## tetragonal RbIr2Sb2 (rubidium iridium antimonide) in I4/mmm
r²SCAN+rVV10 results
calculated density: 9.16 g/cm3
energy above the convex hull of competing phases: 24 meV atom⁻¹
cohesive energy of the solid: 4.66 eV/atom
DOS at E_F: 0.31 per eV per atom

## trigonal Ac2C2I in P3121
GGA-PBEsol results
calculated density: 7.97 g/cm3
DOS at E_F: 0.39 per eV per atom

## PbFCl-type barium fluoride iodide
r²SCAN+rVV10 results
calculated density: 5.50 g/cm3
energy above the convex hull of competing phases: -72 meV atom⁻¹
cohesive energy of the solid: 4.76 eV/atom
expt.: BaIF (P4/nmm): density = 5.45 g/cm³ (Eu-doped)

## cubic intermetallic Ti2TcCu in Fm-3m
r²SCAN+rVV10 results
calculated density: 7.43 g/cm3
cohesive energy of the solid: 5.49 eV/atom
DOS at E_F: 0.974 per eV per atom